RPBE on r²SCAN+rVV10 geometries run on one K atom on free-standing monolayer 1H-MoSe2 with a vacancy of one Mo and all its six Se neighbours (remark: not checked against measurements; the empty opening is metastable; leaving the opening costs more) finished: cross-layer diffusion barrier starting at the landing site = 1.03 eV
r²SCAN+rVV10 run on single Cd atom on freestanding 1T-HfS₂ monolayer with two S vacancies at nearest sites on opposite faces (remark: not checked against measurements) finished: cross-layer diffusion barrier starting at the landing site = 1.95 eV
r²SCAN+rVV10 run on one Cd atom on free-standing monolayer h-BN with a 21.8° tilt boundary of pentagons and heptagons, with N-N bonds (remark: not checked against measurements) finished: out-of-plane diffusion barrier across the sheet from the top side, from the landing site = 5.06 eV, ΔE‡ for upward passage through the sheet, relative to the landing site on the lower face = 5.01 eV
r²SCAN+rVV10 run on one Cd atom on free-standing graphene bearing a double vacancy with 4 rim substitutions alternating between N and O (remark: not checked against measurements) finished: cross-layer diffusion barrier starting at the landing site = 1.31 eV
RPBE on r²SCAN+rVV10 geometries run on isolated Ca atom on a suspended pristine 1T-ZrS₂ monolayer (remark: not checked against measurements; may not be converged; assumes that the spin changes freely) finished: cross-layer diffusion barrier starting at the landing site = 4.29 eV
r²SCAN+rVV10 run on single V atom on freestanding monolayer 1H-MoSe₂ with one Mo and its six coordinating Se atoms removed (remark: not checked against measurements; the top is a crossing of two electronic states; the empty opening is metastable; a trap on the path costs more to leave; leaving the opening costs more) finished: cross-layer diffusion barrier starting at the landing site = 0.04 eV
HSE06+rVV10 on r²SCAN+rVV10 geometries run on Sr single atom on defective free-standing 1H-MoSe₂ monolayer with one missing Mo atom (remark: not checked against measurements; a trap on the path costs more to leave; leaving the opening costs more) finished: cross-layer diffusion barrier starting at the landing site = 0.62 eV
rev-vdW-DF2 on r²SCAN+rVV10 geometries run on single In atom on suspended 1H-MoS₂ monolayer with a nearest opposite-face pair of S vacancies at 4% biaxial tension (remark: not checked against measurements; the saddle is unconfirmed; assumes that the spin changes freely) finished: cross-layer diffusion barrier starting at the landing site = 1.98 eV
r²SCAN+rVV10 run on single Pb atom on freestanding 1T-SnS₂ monolayer with two S vacancies at nearest sites on opposite faces (remark: not checked against measurements; a trap on the path costs more to leave) finished: cross-layer diffusion barrier starting at the landing site = 1.49 eV
RPBE on rev-vdW-DF2 geometries run on single Sc atom on unsupported 1H-phase TaS₂ monolayer with one substitutional O at an upper-face S site (remark: not checked against measurements) finished: out-of-plane diffusion barrier across the sheet from the top side, from the landing site = 3.79 eV, ΔE‡ for upward passage through the sheet, relative to the landing site on the lower face = 3.38 eV
r²SCAN+rVV10 run on one Ca atom on free-standing monolayer 1T-SnS2 with one S vacancy in the upper face (remark: not checked against measurements; a trap on the path costs more to leave; from below, a trap on the path costs more to leave) finished: out-of-plane diffusion barrier across the sheet from the top side, from the landing site = 1.25 eV, ΔE‡ for upward passage through the sheet, relative to the landing site on the lower face = 1.72 eV
r²SCAN+rVV10 run on one Se atom on free-standing graphene with a four-atom hole (one C and its three neighbours) (remark: r2SCAN+rVV10 missed the one such barrier measured; bonds of the sheet break open; a lower site may be missing; only between two bound sites, not for getting free) finished: barrier height for translocation through the sheet starting from where it lands = 0.40 eV